According to DFT (r2SCAN), HfSiY in P4/nmm, tetragonal has an interband ε_2 at 3 eV of 12 and an interband ε_2 at 5 eV of 6.4.

At the DFT (r2SCAN) level, Ba2C in P4/mmm, tetragonal shows an interband ε_2 at 3 eV of 2.9 and an interband ε_2 at 5 eV of 2.0.

According to DFT (r2SCAN), La2Pd6Si3 in P-62m, hexagonal has an interband ε_2 at 3 eV of 12 and an interband ε_2 at 5 eV of 7.0.

According to DFT (r2SCAN), Al3GaSr3 in C2/m, monoclinic has an interband ε_2 at 3 eV of 11 and an interband ε_2 at 5 eV of 4.6.

At the DFT (r2SCAN) level, MgPdZn2 in I4/mmm shows an interband ε_2 at 3 eV of 11 and an interband ε_2 at 5 eV of 5.9.

At the DFT (r2SCAN) level, NTi2ZnZr in P4/mmm, tetragonal shows an interband ε_2 at 3 eV of 13 and an interband ε_2 at 5 eV of 8.3.

At the DFT (r2SCAN) level, Cu3Pt4 in C2/m, monoclinic shows an interband ε_2 at 3 eV of 11 and an interband ε_2 at 5 eV of 5.1.

According to DFT (r2SCAN), InPt6Sc5 in Immm, orthorhombic has an interband ε_2 at 0.5 eV of 124, an interband ε_2 at 0.75 eV of 58, an interband ε_2 at 1 eV of 29, an interband ε_2 at 1.25 eV of 15, an interband ε_2 at 1.5 eV of 10 and an interband ε_2 at 2 eV of 7.3.